Simulation summary

Q: What does revTPSS give for Sr2HfPbO6 (space group I4/m) (remark: doubtful)?
A: The directionally averaged hole effective mass (harmonic mean) is 1.520 m₀.

Task: estimate the LDA+U result for BaSrTi2O6 (space group Pm) (-1.5% uniaxial strain along [100]) (remark: doubtful).
Answer: directionally averaged hole effective mass (harmonic mean) 1.226 m₀

Q: What does PBEsol+D3(BJ) give for In$_{2}$CdSe$_{2}$Te$_{2}$ (space group C2, no. 5) (+3% uniaxial strain along [100])?
A: The directionally averaged hole effective mass (harmonic mean) is 0.222 m₀, the strain-induced change in total energy is 4.965 meV atom⁻¹ and the applied uniaxial stress (σ > 0 for tension) is 1.515 GPa.

Task: estimate the r²SCAN result for Pb$_{2}$SbNbO$_{6}$ (space group Amm2, no. 38).
Answer: directionally averaged hole effective mass (harmonic mean) 0.393 m₀

Task: estimate the PBEsol result for ordered Ga$_{0.75}$Al$_{0.25}$P$_{0.75}$As$_{0.25}$ (space group Cm, no. 8) (-1.5% biaxial strain in the (010) plane) (remark: doubtful: the result may have an error that comes from the set-up or the analysis).
Answer: directionally averaged hole effective mass (harmonic mean) 0.236 m₀

Task: estimate the LDA result for PbCdTe$_{2}$ (space group P3m1, no. 156) (remark: doubtful).
Answer: directionally averaged hole effective mass (harmonic mean) 0.438 m₀

Q: What does PBE give for Li2Co3TaO8 (space group R-3m)?
A: The directionally averaged hole effective mass (harmonic mean) is 2.597 m₀.

Task: estimate the PBE result for ordered Ba$_{0.8}$Sr$_{0.2}$ZrO$_{3}$ (space group Cmmm, no. 65) (remark: doubtful).
Answer: directionally averaged hole effective mass (harmonic mean) 1.304 m₀

Task: estimate the PBEsol+U result for titanium orthosilicate (space group Cmmm, no. 65).
Answer: directionally averaged hole effective mass (harmonic mean) 1.791 m₀

Task: estimate the RPBE result for Sr3MgNb2O9 (space group P-3m1) (+1% uniaxial strain along [11-20], other dimensions held).
Answer: directionally averaged hole effective mass (harmonic mean) 1.313 m₀

Q: What does GLLB-SC give for MgBa$_{2}$F$_{6}$ (space group P-3m1, no. 164)?
A: The directionally averaged hole effective mass (harmonic mean) is 2.435 m₀.

Q: What does PBEsol give for proustite (silver thioarsenite) (+3% uniaxial strain along [0001])?
A: The directionally averaged hole effective mass (harmonic mean) is 0.486 m₀, the strain-induced change in total energy is 0.532 meV atom⁻¹ and the applied uniaxial stress (σ > 0 for tension) is 0.277 GPa.

Task: estimate the PBEsol result for beta-Ge3N4 (space group P63/m) (remark: doubtful).
Answer: directionally averaged hole effective mass (harmonic mean) 5.751 m₀

Task: estimate the optB88-vdW result for ordered Ge$_{1.5}$Sn$_{1.5}$N$_{4}$ (space group Pm, no. 6) (remark: doubtful: the gap is so narrow that the bands may be inverted).
Answer: directionally averaged hole effective mass (harmonic mean) 1.386 m₀

Task: estimate the rev-vdW-DF2 result for pyrite-type ruthenium disulfide (space group Pa-3, no. 205) (at 9 GPa).
Answer: directionally averaged hole effective mass (harmonic mean) 0.910 m₀

Task: estimate the PBE result for La$_{4}$N$_{2}$S$_{3}$ (space group Pnnm, no. 58).
Answer: directionally averaged hole effective mass (harmonic mean) 1.268 m₀

Q: What does optB88-vdW give for Sc4In3N7 (space group C2/m) (-2% uniaxial strain along [010])?
A: The directionally averaged hole effective mass (harmonic mean) is 0.476 m₀.

Task: estimate the PBEsol result for ordered GaP$_{0.75}$As$_{0.25}$ (space group Cm, no. 8) (-3% uniaxial strain along [010]).
Answer: directionally averaged hole effective mass (harmonic mean) 0.166 m₀

Task: estimate the PBE result for TiRb$_{4}$Se$_{4}$ (space group P-43m, no. 215) (remark: doubtful).
Answer: directionally averaged hole effective mass (harmonic mean) 5.272 m₀

Task: estimate the PBE+D3(BJ) result for ordered ZnSn$_{0.5}$Si$_{0.5}$O$_{3}$ (space group R3, no. 146) (+1.6% biaxial strain in the (0001) plane).
Answer: directionally averaged hole effective mass (harmonic mean) 2.330 m₀

Q: What does PBEsol+D3 give for pyrite-type SnO2 (space group Pa-3) (at 8 GPa) (remark: doubtful)?
A: The directionally averaged hole effective mass (harmonic mean) is 2.381 m₀.

Task: estimate the r²SCAN result for Mg4As2O9 (space group P-3) (remark: doubtful).
Answer: directionally averaged hole effective mass (harmonic mean) 2.445 m₀

Task: estimate the PBE result for InBN$_{2}$ (space group Cm, no. 8).
Answer: directionally averaged hole effective mass (harmonic mean) 0.351 m₀

Task: estimate the optB88-vdW result for ordered Na$_{0.5}$Li$_{0.5}$NbO$_{3}$ (space group R3, no. 146).
Answer: directionally averaged hole effective mass (harmonic mean) 2.507 m₀

Q: What does PBEsol give for Sn$_{2}$ZrSr$_{3}$O$_{9}$ (space group Cmmm, no. 65) (+1% biaxial strain in the (010) plane) (remark: doubtful)?
A: The directionally averaged hole effective mass (harmonic mean) is 1.127 m₀.

Q: What does RPBE give for alpha-aluminium fluoride (remark: doubtful)?
A: The directionally averaged hole effective mass (harmonic mean) is 2.916 m₀.

Q: What does PBEsol give for Sn$_{3}$Pb$_{2}$BaO$_{9}$ (space group P4/mmm, no. 123) (remark: doubtful)?
A: The directionally averaged hole effective mass (harmonic mean) is 1.711 m₀.

Q: What does PBE give for lithium carbonate (space group C2/m, no. 12) (remark: doubtful)?
A: The directionally averaged hole effective mass (harmonic mean) is 2.382 m₀.

Task: estimate the PBE result for Ge$_{5}$Si$_{9}$ (space group R3m, no. 160) (+1.5% uniaxial strain along [0001], other dimensions held).
Answer: directionally averaged hole effective mass (harmonic mean) 0.148 m₀, strain-induced change in total energy 2.433 meV atom⁻¹ and applied uniaxial stress (σ > 0 for tension) 2.484 GPa

Q: What does PBEsol give for ordered In$_{1.5}$Ga$_{0.5}$O$_{3}$ (space group R3, no. 146) (+2.4% biaxial strain in the (11-20) plane, other dimensions held) (remark: doubtful)?
A: The directionally averaged hole effective mass (harmonic mean) is 1.548 m₀ and the strain-induced change in total energy is 15.27 meV atom⁻¹.

Task: estimate the revPBE result for ordered In$_{0.5}$Ga$_{0.5}$N (space group P3m1, no. 156) (+0.5% uniaxial strain along [0001]).
Answer: directionally averaged hole effective mass (harmonic mean) 0.170 m₀

In the lab, PbS (Fm-3m) at ambient pressure shows a hole mass of 0.1 m_e.
Task: estimate the PBE result for galena (lead(II) sulfide) (at 3 GPa) (remark: doubtful: the gap is so narrow that the bands may be inverted).
Answer: directionally averaged hole effective mass (harmonic mean) 0.106 m₀